compound, case, theory, remark, result
uncovered Pt(111) surface, "reaction AlCl3 → AlCl2* + Cl* (dissociative adsorption), lateral cell area of 1.07 nm²", transition-state theory on rev-vdW-DF2//r²SCAN+rVV10, r2SCAN+rVV10 missed its lab check on barriers; its electronic state is in doubt, "lg(k/s⁻¹), adsorbed state → TS, at 100 °C 8.4; lg(k/s⁻¹), adsorbed state → TS, at 200 °C 9.3; lg(k/s⁻¹), adsorbed state → TS, at 300 °C 10.0; lg(k/s⁻¹), adsorbed state → TS, at 400 °C 10.4"
"α-Al2O3(0001), chlorinated, 5.1 terminal Cl plus 5.1 bridging OH per nm²", "reaction O-H* + SiH(NMe2)3 → O-SiH(NMe2)2* + HNMe2 (first ligand exchange), lateral cell area of 1.37 nm²", transition-state theory on ωB97M-V//r²SCAN+rVV10, r2SCAN+rVV10 missed its lab check on barriers, "log k (base 10, s⁻¹) relative to an intermediate as the starting state, T = 100 °C -23.4; log k (base 10, s⁻¹) relative to an intermediate as the starting state, T = 200 °C -15.7; log k (base 10, s⁻¹) relative to an intermediate as the starting state, T = 300 °C -10.6; log k (base 10, s⁻¹) relative to an intermediate as the starting state, T = 400 °C -7.0"
"hydroxylated α-cristobalite SiO2(101) (single silanols, 4.9 OH/nm²)", "reaction Ga-O-H* + LaCp3 → Ga-O-La(C5H5)2* + CpH (next cycle's ligand exchange; following O-H* + GaMe3 → O-GaMe2* + CH4 and then O-GaMe2* + H2O → O-GaMe(OH)* + CH4 and then O-GaMe(OH)* + H2O → O-Ga(OH)2* + CH4; the grafted Ga is bonded to one O and one OH of the surface), lateral cell size 1.63 nm²", transition-state theory on rev-vdW-DF2//r²SCAN+rVV10, r2SCAN+rVV10 missed its lab check on barriers; the products lie above the transition state; the reference surface relaxed to a lower form; the starting fragment isn't quite the equation's, log10(kf/s⁻¹) at 100 °C starting from the adsorbed pre-reaction complex 8.6; log10(kf/s⁻¹) at 200 °C starting from the adsorbed pre-reaction complex 9.5; log10(kf/s⁻¹) at 300 °C starting from the adsorbed pre-reaction complex 10.0; log10(kf/s⁻¹) at 400 °C starting from the adsorbed pre-reaction complex 10.4
bare Al(111), "reaction Ti(NMe2)3* → Ti(NMe2)2* + NMe2* (further dissociation; following Ti(NMe2)4 → Ti(NMe2)3* + NMe2*; the grafted Ti is bonded to three Al of the surface), 1.10 nm² cell", transition-state theory on RPBE//r²SCAN+rVV10, not checked against measurements; a structure isn't fully relaxed, "log₁₀ of the first-order rate constant for barrier crossing at 100 °C, in s⁻¹ 3.1; log₁₀ of the first-order rate constant for barrier crossing at 200 °C, in s⁻¹ 5.1; log₁₀ of the first-order rate constant for barrier crossing at 300 °C, in s⁻¹ 6.4; log₁₀ of the first-order rate constant for barrier crossing at 400 °C, in s⁻¹ 7.3"
Ge(111) with a monolayer of H (one on each outermost Ge atom), "etch step (*Ge)3Ge(OH) + H2O(g) + NH3(g) → (*Ge)2Ge(OH)2 + *GeH + NH3(g) (H2O breaking the Ge-Ge back bond, with NH3 as the proton's relay), 1.25 nm² slab model", transition-state theory on HSE06-D3(BJ)//r²SCAN+rVV10 with a ωB97M-V cluster correction, r2SCAN+rVV10 missed its lab check on barriers, log₁₀[k(25 °C)/s⁻¹] for reaction from the adsorbed complex -32.0; log₁₀[k(250 °C)/s⁻¹] for reaction from the adsorbed complex -13.5; log₁₀[k(600 °C)/s⁻¹] for reaction from the adsorbed complex -3.5
(2×1)-O/W(110) with 1/2 ML of O at 3-fold sites, "reaction N2H4 → NHNH2* + H* (dissociative adsorption), lateral cell area of 1.13 nm²", transition-state theory on rev-vdW-DF2//r²SCAN+rVV10, r2SCAN+rVV10 missed its lab check on barriers, "lg(k/s⁻¹), adsorbed state → TS, at 100 °C 7.1; lg(k/s⁻¹), adsorbed state → TS, at 200 °C 8.3; lg(k/s⁻¹), adsorbed state → TS, at 300 °C 9.2; lg(k/s⁻¹), adsorbed state → TS, at 400 °C 9.8"
"Si0.5Ge0.5 (100) with each dimer carrying OH on its Si atom and H on its Ge atom, alternating from one side of the row to the other", "reaction O-H* + SiH3(NiPr2) → O-SiH3* + HNiPr2 (first ligand exchange), lateral cell area of 1.22 nm²", transition-state theory on HSE06-D3(BJ)//r²SCAN+rVV10, r2SCAN+rVV10 missed its lab check on barriers; one random arrangement of the alloy, "lg(k/s⁻¹), adsorbed state → TS, at 100 °C 6.5; lg(k/s⁻¹), adsorbed state → TS, at 200 °C 7.7; lg(k/s⁻¹), adsorbed state → TS, at 300 °C 8.4; lg(k/s⁻¹), adsorbed state → TS, at 400 °C 9.0"
bare β-Ga2O3(010), "etch step SOCl2(g) → Cl (on 2 Ga) + SOCl (on 1 Ga and 1 O) (SOCl2 breaking its S-Cl bond), 1.37 nm² cell", transition-state theory on HSE06-D3(BJ)//r²SCAN+rVV10, "not checked against measurements; the surface is metastable, as it has a lower form", log₁₀[k(25 °C)/s⁻¹] for reaction from the adsorbed complex 11.4; log₁₀[k(250 °C)/s⁻¹] for reaction from the adsorbed complex 11.8; log₁₀[k(600 °C)/s⁻¹] for reaction from the adsorbed complex 12.1
clean (10-10) facet of wurtzite-structure ZnO, "ligand transfer O* + BF3 → O-BF2* + F*, which hands F to a top Zn atom (originally bonded to 3 O), A = 1.34 nm² per surface cell", transition-state theory on rev-vdW-DF2//r²SCAN+rVV10, not checked against measurements; a higher saddle may lie on the way; the saddle covers only a later part of the step, "log10 of the rate coefficient in s⁻¹ for crossing the activation barrier from the adsorbed state, 150 °C 7.7; log10 of the rate coefficient in s⁻¹ for crossing the activation barrier from the adsorbed state, 250 °C 8.8; log10 of the rate coefficient in s⁻¹ for crossing the activation barrier from the adsorbed state, 350 °C 9.5"
hydroxylated anatase TiO2(001) (4.7 terminal OH nm⁻²), "reaction O-H* + MgCp2 → O-Mg(C5H5)* + CpH (first ligand exchange), lateral cell area of 1.28 nm²", transition-state theory on r²SCAN+rVV10, "this method missed its lab check on barriers; a structure isn't fully relaxed; charge probably enters the slab's conduction band, so it's sensitive to the k-mesh and method", "lg(k/s⁻¹), adsorbed state → TS, at 100 °C 8.7; lg(k/s⁻¹), adsorbed state → TS, at 200 °C 9.6; lg(k/s⁻¹), adsorbed state → TS, at 300 °C 10.2; lg(k/s⁻¹), adsorbed state → TS, at 400 °C 10.7"
"fully OH- and H-capped GaAs(110), with one OH atop each uppermost Ga and one H atop each uppermost As", "etch step *Ga + *AsH + HF(g) + NH3(g) → *Ga-F + *AsH-H + NH3(g) (HF splitting its H-F bond over Ga and AsH, with NH3 as the proton's relay), A = 1.35 nm² per surface cell", transition-state theory on rev-vdW-DF2//r²SCAN+rVV10, "not checked against measurements; the products lie above the transition state; the surface is metastable, as it has a lower form", "common logarithm of the elementary-step rate constant in s⁻¹ at 25 °C, referenced to an intermediate -14.6; common logarithm of the elementary-step rate constant in s⁻¹ at 250 °C, referenced to an intermediate -1.9; common logarithm of the elementary-step rate constant in s⁻¹ at 600 °C, referenced to an intermediate 5.0"
pristine AlN(10-10), "reaction PH3(g) → PH2* + H* (dissociative adsorption; PH2 goes to the Al atom and H to the N atom) at two top atoms that face each other across a trough (bare Al and bare N), lateral cell size 1.23 nm²", transition-state theory on HSE06-D3(BJ)//r²SCAN+rVV10, r2SCAN+rVV10 missed its lab check on barriers, log10(kf/s⁻¹) at 1100 °C starting from the adsorbed pre-reaction complex 12.4; log10(kf/s⁻¹) at 1350 °C starting from the adsorbed pre-reaction complex 12.5; log10(kf/s⁻¹) at 1600 °C starting from the adsorbed pre-reaction complex 12.6
"bare Si(100), with buckled dimers (p(2×2))", "reaction AlMe2* → AlMe* + Me* (further dissociation; following AlMe3 → AlMe2* + Me*; the grafted Al is bonded to two Si of the surface), 1.18 nm² cell", transition-state theory on RPBE//r²SCAN+rVV10, not checked against measurements, base-10 logarithm of the rate constant in s⁻¹ for crossing the activation barrier at 100 °C 4.4; base-10 logarithm of the rate constant in s⁻¹ for crossing the activation barrier at 200 °C 6.2; base-10 logarithm of the rate constant in s⁻¹ for crossing the activation barrier at 300 °C 7.4; base-10 logarithm of the rate constant in s⁻¹ for crossing the activation barrier at 400 °C 8.2
"fluorinated bixbyite In2O3(111), with 3.4 F per nm²", "ligand transfer F* + HCl → Cl* + HF, which hands Cl to a top In atom (originally bonded to 3 O and 3 F), 1.78 nm² cell", transition-state theory on r²SCAN+rVV10, this method missed its lab check on barriers; a barrierless path may exist; the reagent may bind far more strongly at the surface's O, "log10 of the rate coefficient in s⁻¹ for crossing the activation barrier from the adsorbed state, 150 °C 7.9; log10 of the rate coefficient in s⁻¹ for crossing the activation barrier from the adsorbed state, 250 °C 8.5; log10 of the rate coefficient in s⁻¹ for crossing the activation barrier from the adsorbed state, 350 °C 9.0"
β-Si3N4(0001) with 6.0 NH2 and 6.0 NH per nm², "reaction N-H* + Co(iPr-amd)2 → N-Co(iPr-amd)* + HiPr-amd (first ligand exchange; iPr-amd = N,N'-diisopropylacetamidinato), 1.50 nm² cell", transition-state theory on ωB97M-V//r²SCAN+rVV10, r2SCAN+rVV10 missed its lab check on barriers; a higher saddle may lie on the way; the products lie above the transition state, "lg(k/s⁻¹), adsorbed state → TS, at 100 °C 6.4; lg(k/s⁻¹), adsorbed state → TS, at 200 °C 7.6; lg(k/s⁻¹), adsorbed state → TS, at 300 °C 8.4; lg(k/s⁻¹), adsorbed state → TS, at 400 °C 8.9"
clean InP(111)A-(2×2) surface, "reaction PH2C(CH3)3(g) → PHC(CH3)3* + H* (dissociative adsorption; PHC(CH3)3 goes to the In atom and H to the P atom) at two bonded surface atoms (bare In and bare P), lateral cell area of 1.80 nm²", transition-state theory on rev-vdW-DF2//r²SCAN+rVV10, r2SCAN+rVV10 missed its lab check on barriers, "lg(k/s⁻¹), adsorbed state → TS, at 400 °C 5.4; lg(k/s⁻¹), adsorbed state → TS, at 550 °C 6.7; lg(k/s⁻¹), adsorbed state → TS, at 700 °C 7.7"
hydroxylated m-HfO2(001) (7.6 bridging OH nm⁻²), "reaction O-Zr(C5H5)(NMe2)2* + H2O → O-Zr(C5H5)(NMe2)(OH)* + HNMe2 (co-reactant's ligand exchange; following O-H* + ZrCp(NMe2)3 → O-Zr(C5H5)(NMe2)2* + HNMe2; the grafted Zr is bonded to two O and one OH of the surface), lateral cell size 1.06 nm²", transition-state theory on r²SCAN+rVV10, this method missed its lab check on barriers; a higher saddle may lie on the way; the barrier may be largely the molecule's release from another site, log10(kf/s⁻¹) at 400 °C starting from the adsorbed pre-reaction complex 6.8
(10-14)-oriented MgCl2 surface, "ligand transfer Cl* + SiI(CH3)3 → I* + SiCl(CH3)3, which hands I to a top Mg atom (originally bonded to 5 Cl), A = 1.56 nm² per surface cell", transition-state theory on HSE06-D3(BJ)//r²SCAN+rVV10, r2SCAN+rVV10 missed its lab check on barriers, "log10 of the rate coefficient in s⁻¹ for crossing the activation barrier from the adsorbed state, 150 °C -1.7; log10 of the rate coefficient in s⁻¹ for crossing the activation barrier from the adsorbed state, 250 °C 1.0; log10 of the rate coefficient in s⁻¹ for crossing the activation barrier from the adsorbed state, 350 °C 2.8"
hydroxylated (0001) surface of hexagonal La2O3 with 10.0 OH groups per nm², "reaction O-H* + Ta(NMe2)5 → O-Ta(NMe2)4* + HNMe2 (first ligand exchange), lateral cell area of 1.20 nm²", transition-state theory on r²SCAN+rVV10, this method missed its lab check on barriers, "lg(k/s⁻¹), adsorbed state → TS, at 100 °C 10.6; lg(k/s⁻¹), adsorbed state → TS, at 200 °C 11.1; lg(k/s⁻¹), adsorbed state → TS, at 300 °C 11.4; lg(k/s⁻¹), adsorbed state → TS, at 400 °C 11.6"
clean (10-10) face of GaN in which one magnesium atom occupies the nearest like surface site sharing no bond with the reaction site, "reaction Ga(CH3)3(g) → Ga(CH3)2* + CH3* (dissociative adsorption; Ga(CH3)2 goes to the N atom and CH3 to the Ga atom) at two bonded surface atoms (bare Ga and bare N), lateral cell area of 1.32 nm²", transition-state theory on r²SCAN+rVV10, this method missed its lab check on barriers; a lower path may exist, "lg(k/s⁻¹), adsorbed state → TS, at 700 °C 12.4; lg(k/s⁻¹), adsorbed state → TS, at 900 °C 12.4; lg(k/s⁻¹), adsorbed state → TS, at 1100 °C 12.5"
β-phase ZrF4(100) with a single added ZrF4 unit, "ligand transfer F* + AlCl(CH3)2 → Cl* + AlF(CH3)2, which hands Cl to the added Zr atom (originally bonded to 6 F), A = 1.54 nm² per surface cell", transition-state theory on ωB97M-V//r²SCAN+rVV10, r2SCAN+rVV10 missed its lab check on barriers; a higher saddle may lie on the way; a lower path may exist; the products lie above the transition state; the saddle may be that of another motion, "log10 of the rate coefficient in s⁻¹ for crossing the activation barrier from the adsorbed state, 150 °C 7.8; log10 of the rate coefficient in s⁻¹ for crossing the activation barrier from the adsorbed state, 250 °C 8.8; log10 of the rate coefficient in s⁻¹ for crossing the activation barrier from the adsorbed state, 350 °C 9.5"
otherwise Cl-saturated Ge(001)(2×1), "reaction I* + H* → HI(g) (recombinative desorption) at the two atoms of one dimer (Ge-I and Sn-H), lateral cell area of 2.56 nm²", transition-state theory on HSE06-D3(BJ)//r²SCAN+rVV10, r2SCAN+rVV10 missed its lab check on barriers; the products lie above the transition state, "log₁₀ of the first-order rate constant for barrier crossing at 300 °C, in s⁻¹ 2.6; log₁₀ of the first-order rate constant for barrier crossing at 400 °C, in s⁻¹ 4.1; log₁₀ of the first-order rate constant for barrier crossing at 500 °C, in s⁻¹ 5.3"
(0001)-oriented LaF3 surface, "ligand transfer F* + Ga(NMe2)3 → NMe2* + GaF(NMe2)2, which hands NMe2 to a top La atom (originally bonded to 9 F), A = 1.33 nm² per surface cell", transition-state theory on ωB97M-V//r²SCAN+rVV10, r2SCAN+rVV10 missed its lab check on barriers; a higher saddle may lie on the way; a lower path may exist; the products lie above the transition state, "log10 of the rate coefficient in s⁻¹ for crossing the activation barrier from the adsorbed state, 150 °C -7.2; log10 of the rate coefficient in s⁻¹ for crossing the activation barrier from the adsorbed state, 250 °C -3.3; log10 of the rate coefficient in s⁻¹ for crossing the activation barrier from the adsorbed state, 350 °C -0.6"
otherwise clean InAs(110), "reaction Cl* + H* → HCl(g) (recombinative desorption) at two bonded surface atoms (In-Cl and As-H), 1.57 nm² cell", transition-state theory on ωB97M-V//r²SCAN+rVV10, r2SCAN+rVV10 missed its lab check on barriers, "log₁₀ of the first-order rate constant for barrier crossing at 400 °C, in s⁻¹ 2.0; log₁₀ of the first-order rate constant for barrier crossing at 550 °C, in s⁻¹ 4.0; log₁₀ of the first-order rate constant for barrier crossing at 700 °C, in s⁻¹ 5.4"